| Crystal | Case | Method | Remark | Thermochemical threshold energy at 0 K [eV] |
|---|---|---|---|---|
| dipolar dissociation (DD) of an isolated LaCl2(NiPr2) molecule by electron impact to give LaCl2⁻ and isomerized NiPr2⁺ | - | ωB97M-V//ωB97X-D3(BJ) | not checked against measurements | 7.19 |
| gas-phase dissociative electron attachment e⁻ + W(CO)5(thf) → W(CO)4(thf)⁻ + CO | thf: tetrahydrofuran | B2GP-PLYP-D3(BJ)//ωB97X-D3(BJ) | not checked against measurements | 0.67 |
| gas-phase dissociative attachment (e + Cr(OAc)3 → OAc⁻ + Cr(OAc)2) | - | PBE0-D3(BJ)//ωB97X-D3(BJ) | not checked against measurements | 0.34 |
| the gas-phase dissociative electron attachment e⁻ + VCp(OH) → VCp + OH⁻ | - | r2SCAN-D4//ωB97X-D3(BJ) | not checked against measurements | 3.79 |
| gas-phase dissociative ionization e⁻ + MgH(NEt2) → MgH⁺ + NEt2 + 2 e⁻ | - | CCSD(T)//ωB97X-D3(BJ) | not checked against measurements | 10.09 |
| gas-phase ion-pair formation e⁻ + Pt(CO)2(thf) → Pt(CO)2⁻ + THF⁺ + e⁻ | thf: tetrahydrofuran | PBE0-D3(BJ)//ωB97X-D3(BJ) | not checked against measurements | 8.30 |
| gas-phase dissociative electron attachment e⁻ + MoCl5(OSiMe3) → MoCl4(OSiMe3)⁻ + Cl | - | PBE0-D3(BJ)//ωB97X-D3(BJ) | not checked against measurements | -2.09 |
| gas-phase dissociative electron attachment e⁻ + SbCl2(NHtBu) → SbCl2⁻ + NHtBu | - | PBE0-D3(BJ)//ωB97X-D3(BJ) | not checked against measurements; a ground state's spin is unsure | 0.83 |
| the gas-phase dissociative ionization e⁻ + Se(NH2)(NHtBu) → Se(NHtBu)⁺ + NH2 + 2 e⁻ | - | B2GP-PLYP-D3(BJ)//ωB97X-D3(BJ) | not checked against measurements | 9.80 |
| the gas-phase ion-pair formation e⁻ + Ge(hmds)2 → Ge(hmds)⁺ + hmds⁻ + e⁻ | hmds: bis(trimethylsilyl)amido | PBE0-D3(BJ)//ωB97X-D3(BJ) | not checked against measurements | 6.70 |
| the gas-phase dissociative ionization e⁻ + AlMe(dmae) → AlMe⁺ + dmae + 2 e⁻ | dmae: 2-dimethylaminoethoxo | CCSD(T)//ωB97X-D3(BJ) | not checked against measurements | 12.01 |
| the gas-phase dissociative electron attachment e⁻ + MnCp(CO)(PF3) → MnCp(CO) + PF3⁻ | - | r2SCAN-D4//ωB97X-D3(BJ) | not checked against measurements; a ground state's spin is unsure | 1.55 |
| the gas-phase dissociative ionization e⁻ + Hf(EtCp)(NMe2) → Hf(EtCp) + NMe2⁺ (rearranged) + 2 e⁻ | - | PBE0-D3(BJ)//ωB97X-D3(BJ) | not checked against measurements | 9.66 |
| the gas-phase dissociative electron attachment e⁻ + ScCp2(SH) → ScCp2⁻ + SH | - | r2SCAN-D4//ωB97X-D3(BJ) | not checked against measurements; a ground state's spin is unsure | 3.61 |
| gas-phase dissociative electron attachment e⁻ + TiCl2(NEtMe) → TiCl(NEtMe) + Cl⁻ | - | CCSD(T)//ωB97X-D3(BJ) | not checked against measurements | 1.48 |
| gas-phase ion-pair formation e⁻ + TiCl4·C5H5N → TiCl4⁻ + C5H5N⁺ + e⁻ | py: pyridine | ωB97M-V//ωB97X-D3(BJ) | not checked against measurements | 6.66 |
| gas-phase ion-pair formation e⁻ + Hf(OMe)4(py) → Hf(OMe)3(py)⁺ + OCH3⁻ + e⁻ | py: pyridine | ωB97M-V//ωB97X-D3(BJ) | not checked against measurements | 7.39 |
| the gas-phase dissociative electron attachment e⁻ + PhCF3 → Ph + CF3⁻ | parent molecule: trifluoromethylbenzene | CCSD(T)//ωB97X-D3(BJ) | not checked against measurements | 2.99 |
| gas-phase reaction e⁻ + MoO2Cl2·THF → [MoOCl2·THF]⁺ + O + 2 e⁻ | thf: tetrahydrofuran | PBE0-D3(BJ)//ωB97X-D3(BJ) | not checked against measurements | 12.49 |
| gas-phase dissociative electron attachment e⁻ + Te(NH2)(NHtBu) → Te(NHtBu) + NH2⁻ | - | r2SCAN-D4//ωB97X-D3(BJ) | not checked against measurements | 1.52 |
| gas-phase ion-pair formation e⁻ + Pt(MeCp)Me2(NH2) → Pt(MeCp)Me2⁺ + NH2⁻ + e⁻ | - | PBE0-D3(BJ)//ωB97X-D3(BJ) | not checked against measurements | 8.17 |
| free-molecule process MoO2Cl2(thf) + e⁻ → MoOCl2(thf)⁺ + O⁻ + e⁻ | thf: tetrahydrofuran | PBE0-D3(BJ)//ωB97X-D3(BJ) | not checked against measurements | 11.13 |
| gas-phase DEA of Mn(OH)(Me-amd) giving the Mn(OH)⁻ anion and a neutral Me-amd radical | Me-amd: N,N'-dimethylacetamidinato | r2SCAN-D4//ωB97X-D3(BJ) | not checked against measurements | 2.85 |
| gas-phase dissociative ionization e⁻ + La(NH2)(NEtMe)2 → La(NH2)(NEtMe)⁺ + NEtMe + 2 e⁻ | - | B2GP-PLYP-D3(BJ)//ωB97X-D3(BJ) | not checked against measurements | 8.16 |